DFT results

* hexagonal gallium nitride, calcium–zinc complex (Ca(Ga)–Zn(Ga)), charge -1, spin 1/2, about Cs symmetry, nucleus: N with 2 Ga at 1.92 Å, 1 Zn at 2.03 Å and 1 Ca at 2.23 Å, with the most spin: PBEsol on HSE06 geometries isotropic ¹⁴N hfcc 16.8 MHz, ¹⁴N dipolar HFCC A_dip (A∥ = A_iso + 2A_dip) 23.7 MHz, ¹⁴N NQCC 1.86 MHz, net spin within the atom's Voronoi cell 0.509 electrons
* wurtzite AlN (P63mc), Be on Al's site next to C on N's site, charge -1, spin 1/2, about C3v symmetry, nucleus: N with 1 Be at 1.77 Å and 3 Al at 1.88 to 1.89 Å, 3.09 Å from the atom with the most spin, mean of 3 alike: PBEsol on HSE06 geometries isotropic ¹⁴N hfcc 4.84 MHz, ¹⁴N dipolar HFCC A_dip (A∥ = A_iso + 2A_dip) 1.98 MHz, ¹⁴N NQCC -0.29 MHz, net spin within the atom's Voronoi cell 0.037 electrons
* h-BN (P63/mmc), N on B's site next to a vacancy of B, at the measured lattice, charge +1, spin 1, about C2v symmetry, nucleus: N with 3 B at 1.42 to 1.44 Å, 2.91 Å from the atom with the most spin, mean of 2 alike: PBEsol on HSE06 geometries isotropic ¹⁴N hfcc 0.15 MHz, ¹⁴N dipolar HFCC A_dip (A∥ = A_iso + 2A_dip) 0.82 MHz, ¹⁴N NQCC -0.27 MHz, net spin within the atom's Voronoi cell 0.030 electrons